Task: estimate the HSE06 result for holes in ErRbO₂ [R3̄m, rhombohedral].
Answer: absolute Seebeck coefficient S(T = 600 K) at doping level N = 1e+18 cm⁻³ 840 μV K⁻¹, absolute Seebeck coefficient S(T = 600 K) at doping level N = 1e+19 cm⁻³ 642 μV K⁻¹, absolute Seebeck coefficient S(T = 600 K) at doping level N = 1e+20 cm⁻³ 444 μV K⁻¹ and absolute Seebeck coefficient S(T = 600 K) at doping level N = 1e+21 cm⁻³ 249 μV K⁻¹